{"formula": "N2H4 on 4H-polytype SiC(0001) whose top Si atoms each carry one OH", "case": "molecular adsorption, coverage 1.02 nm⁻²", "xc": "r²SCAN+rVV10", "remark": "an idealized termination", "total Bader charge summed over the adsorbate atoms, net of nuclear charge [e]": 0.09, "vacuum level shift ΔE_vac due to adsorption [eV]": -0.31}
{"formula": "gaseous SiPh(OMe)⁻", "case": "doublet, anion of: methoxo(phenyl)silicon", "xc": "ωB97X-D3(BJ)", "distance from central Si to ligand C [Å]": 1.881, "distance between the silicon and oxygen atoms [Å]": 1.738, "θ_C-Si-O [°]": 97}
{"formula": "c-CeO2(111) (fluorite, Fm-3m, free-standing slab, 5 cation layers)", "case": "H2O coverage of 5 per 51 Å² on each side", "xc": "r²SCAN+rVV10", "remark": "not checked against measurements", "ECN of cation layer 1 from each surface, averaged over the two sides": 7.2, "ECN of cation layer 2 from each surface, averaged over the two sides": 8.0, "ECN of cation layer 3 from each surface, averaged over the two sides": 8.0}
{"formula": "MeSH adsorbed on Si(100)-(2×1), with one Cl on each dimer atom", "case": "molecular adsorption, coverage 0.85 nm⁻²", "xc": "r²SCAN+rVV10", "shortest nonbonded H···Cl distance between adsorbate H and surface Cl [Å]": 2.90, "maximum change in S–C bond length upon adsorption [Å]": 0.001, "maximum change in C–H bond length upon adsorption [Å]": 0.001, "maximum change in S–H bond length upon adsorption [Å]": 0.000}
{"formula": "AlH(CH3)Br surface species on an Al3Ta(110) slab with aluminum termination", "xc": "detailed balance with unit sticking on RPBE//rev-vdW-DF2", "remark": "the same calculation in rev-vdW-DF2 missed its lab check on binding energies", "base-10 logarithm of the desorption rate constant in s⁻¹ at 200 °C": 3.9, "base-10 logarithm of the desorption rate constant in s⁻¹ at 300 °C": 6.2, "base-10 logarithm of the desorption rate constant in s⁻¹ at 400 °C": 7.9}
{"formula": "CuAu-ordered Ga0.5Al0.5As", "case": "gallium-site gadolinium, alloy with ordered site occupancies, growth conditions best suited to forming the defect, μ_Gd − μ_Gd(elemental) = -3.61 eV, μ_Ga − μ_Ga(elemental) = -0.9 eV", "xc": "r²SCAN with HSE06 band edges", "remark": "the defect may not keep this charge in a larger cell; the guest's 4f shell is frozen; not checked against measurements", "ΔEf(q = -1) with the Fermi energy at the VBM [eV]": 4.65}
{"formula": "β-Si3N4(0001) with 6.0 OH/nm² and 6.0 NH/nm²", "case": "(1,3-cyclohexadiene)(p-cymene)ruthenium adsorbed, cell footprint 1.50 nm²", "xc": "transition-state theory on r²SCAN+rVV10", "remark": "not checked against measurements; the slab has a lower form", "Arrhenius E_des for intact molecular desorption at 250 °C [eV]": 0.75, "log10 of the attempt frequency for molecular desorption in s⁻¹ at 250 °C": 18.6, "lg(k_des/s⁻¹), molecular desorption, T = 150 °C": 9.6, "lg(k_des/s⁻¹), molecular desorption, T = 250 °C": 11.3, "lg(k_des/s⁻¹), molecular desorption, T = 350 °C": 12.5}
{"formula": "gas-phase reaction e + RuH3 → RuH2⁺ + H + 2e with rearrangement of the fragment ion", "xc": "ωB97M-V//ωB97X-D3(BJ)", "remark": "not checked against measurements", "thermochemical threshold at 0 K [eV]": 9.82}
{"formula": "RP-structured Ba3Ti2O7", "case": "stress-free, space group Fmm2, the ideal Ruddlesden-Popper cell's axes a ≤ b", "xc": "GGA-PBEsol", "remark": "not checked against measurements; functionals disagree on how polar it is; the cell is polar, so this may be a frozen ferroelectric's response", "ionic polarization calculated from formal charges [μC/cm²]": 12.5}
{"formula": "pristine Ir(111)", "case": "surface Ir atom (bonded to H and 9 Ir; 0.1 Å above the adsorbate-free surface's top heavy atom) beside reacted HI (split into I (on Ir) and H (on Ir)), surface coverage 0.98 nm⁻²", "xc": "RPBE ΔSCF on r²SCAN+rVV10 geometries", "remark": "its lab check passed, but had no case like this; other products may be lower", "Ir 4f7/2 BE (vs. EF, one-point calibration to experiment) [eV]": 60.53, "ΔBE(Ir 4f7/2) vs. the substrate peak [eV]": -0.27}
{"formula": "an isolated pair of neutral Sr and Tl atoms", "case": "lowest electronic state found, relative to the separate atoms", "xc": "scalar-relativistic CCSD(T)", "remark": "not checked against measurements", "pair potential V(r) at r = 0.45 Å [eV]": 5065.1, "pair potential V(r) at r = 0.5 Å [eV]": 3607.9, "pair potential V(r) at r = 0.6 Å [eV]": 1971.8, "pair potential V(r) at r = 0.7 Å [eV]": 1161.7, "pair potential V(r) at r = 0.8 Å [eV]": 705.9, "pair potential V(r) at r = 0.9 Å [eV]": 436.1}
{"formula": "bare, unpassivated NiSi(010) (space group No. 62, Pnma setting, b shortest)", "case": "C atom (in C2H5; bonded to 3 H and C) of reacted ZnEt2 (split into C2H5Zn (on Ni and Si) and C2H5 (on Si)), surface coverage 0.44 nm⁻²", "xc": "RPBE ΔSCF on r²SCAN+rVV10 geometries", "remark": "not checked against measurements; the thin slab distorts; the surface is metastable, as it has a lower form; other products may be lower", "C 1s binding energy shift relative to C bonded to 3 H and C in gas-phase diethylzinc, after adding the work function of the adsorbate-free surface [eV]": -1.47}
{"formula": "bare Cu(111)", "case": "surface Cu atom (bonded to 9 Cu, and to Cl of the adsorbate; 0.1 Å above the adsorbate-free surface's top heavy atom; one of 4 alike) beside reacted MoOCl4 (split into Cl3MoO (on Cu) and Cl (on Cu)), coverage 1.14 per nm²", "xc": "r²SCAN ΔSCF on r²SCAN+rVV10 geometries", "remark": "its lab check passed, but had no case like this; other products may be lower", "Cu 2p3/2 BE (vs. EF, one-point calibration to experiment) [eV]": 932.53, "ΔBE(Cu 2p3/2) vs. the substrate peak [eV]": -0.27, "initial-state Cu 2p3/2 chemical shift referenced to the substrate signal [eV]": -0.42, "final-state relaxation term in BE(Cu 2p3/2) − BE(substrate Cu 2p3/2) [eV]": 0.15}
{"formula": "rutile SnO2", "sg": "P42/mnm", "case": "As on O's site, in the growth that favours it most, with chemical potentials relative to the elements of -0.01 eV for As and -2.73 eV for O", "xc": "r²SCAN with HSE06 band edges", "remark": "an unsure finite-size correction; not checked against measurements", "ΔEf(q = +4) with the Fermi energy at the VBM [eV]": -4.08, "ΔEf(q = +3) with the Fermi energy at the VBM [eV]": -2.72}
{"formula": "β-Ga2O3", "sg": "C2/m", "case": "gallium-site chromium, Ga site with O coordination number 4 and average bond distance 1.84 Å, supercell moment 1 μB for charge +2, 2 μB for charge +1, metastable atomic arrangement for charge +1", "xc": "DD-r²SCAN", "mass-weighted atomic displacement between the relaxed +2 and +1 charge states [amu^½ Å]": 1.90, "maximum atomic displacement between charge states +2 and +1 [Å]": 0.11}
{"formula": "aqueous Si-O scission with OH⁻ as the etching species (Si(OH)2F-OSiH3 cluster for SiO2)", "case": "3 additional explicit H₂O, etchant at 1 mol L⁻¹, associative reaction path", "xc": "r²SCAN-D4/SMD//B3LYP-D4", "remark": "this method missed its lab check", "Gibbs free energy of activation ΔG‡ at 25 °C for the greatest climb from the reactants or any previously reached minimum [kJ/mol]": 52.4, "decadic logarithm of the Eyring–Polanyi rate per bond in s⁻¹ at 25 °C with etchant at 1 mol dm⁻³": 3.6}
{"formula": "freestanding GeO2 thin film with (110) surfaces and 5 cation layers derived from the orthorhombic α-PbO2-type structure (Pbcn)", "case": "pristine surface, indexed using lattice parameters 4.3, 5.3 and 4.8 Å", "xc": "r²SCAN+rVV10", "remark": "not checked against measurements", "average bond distance in metal layer 1 counting inward from the surface (mean of top and bottom) [Å]": 1.869, "average bond distance in metal layer 2 counting inward from the surface (mean of top and bottom) [Å]": 1.887, "average bond distance in metal layer 3 counting inward from the surface (mean of top and bottom) [Å]": 1.891}
{"formula": "benzaldehyde adsorbed on hydroxylated anatase TiO2(001), with 4.7 terminal OH per nm²", "case": "molecular adsorption, coverage 0.78 nm⁻²", "xc": "HSE06-D3//r²SCAN+rVV10", "remark": "not checked against measurements; the real surface's reconstruction is left out", "adsorption energy (negative if bound) [eV]": -1.07}
{"formula": "interstitial C at the asymmetric 53° grain boundary (12 -10 -2 3)/(-4 -6 10 13) in hcp Ru", "case": "site 77 of 123, sorted from most to least stable with an ML potential, 0.77 solute atoms nm⁻²", "xc": "RPBE", "remark": "not checked against measurements", "segregation energy vs. lowest-energy bulk site in Ru (E_seg < 0: bound) [eV]": -0.07}
{"formula": "gaseous Y(OH)", "case": "name: hydroxoyttrium", "xc": "ωB97M-V//ωB97X-D3(BJ)", "remark": "not checked against measurements", "IE_v [eV]": 6.22, "adiabatic ionization potential [eV]": 6.19}
{"formula": "surface reaction SiBr3N(CH3)2_ads → N(CH3)2_ads + SiBr3_ads on tetragonal WSi2(112), Si termination", "xc": "RPBE//rev-vdW-DF2", "remark": "the saddle is mainly another motion than the bond's breaking; further bonds break past the saddle", "ETS relative to the gas-phase reactant [eV]": 1.22}
{"formula": "Si32P4O74 supercell representing PSG with Si/P = 8", "case": "reaction Si-O + HBr → Si-Br + H-O of one molecule with one Si-O bond, a single typical 1.61 Å bond between the attacked Si (bound to 4 O) and the leaving O (bound to 2 Si, bond angle 158°)", "xc": "r²SCAN+rVV10", "remark": "the glass is a bond-switching model", "computed gamma-point energy gap of the simulation cell before exposure to the molecule [eV]": 5.77, "computed Γ-point band gap of the supercell in the pre-reaction complex [eV]": 5.51, "computed Eg(Γ) at the transition state [eV]": 4.74, "computed Eg (supercell, Γ, product state) [eV]": 5.61}
{"formula": "alpha-quartz SiO2", "sg": "P3221", "case": "Al on Si's site next to a vacancy of O, charge +1, atom: Al with 3 O at 1.65 to 1.68 Å, part of the defect", "xc": "r²SCAN", "net Bader charge on Al in the ground state [e]": 2.47}
{"formula": "pristine Mo(110)", "case": "ordered monolayer of the carboxylic acid C9H18O2 (R-COOH → RCOO* + ½ H2, R = octyl), 3.58 molecules/nm², 1 per cell", "xc": "optB88-vdW on rev-vdW-DF2 geometries", "remark": "not checked against measurements; a carboxylate has bent over, and binds through its carbon too", "SAM formation energy per molecule vs the unfunctionalized surface and gas-phase precursor (negative if exothermic) [eV]": -3.26}